DFT results

diamond cubic Si in Fd-3m, Ga on Si's site next to Pt on Si's site by HSE06 hybrid DFT → binding energy (positive if they attract) (Ga_Si(-1) + Pt_Si(+2) → Ga_Si–Pt_Si(+1)) 1.15 eV, binding energy (positive if they attract) (Ga_Si(-1) + Pt_Si(+1) → Ga_Si–Pt_Si(0)) 0.76 eV, binding energy (positive if they attract) (Ga_Si(-1) + Pt_Si(0) → Ga_Si–Pt_Si(-1)) 0.38 eV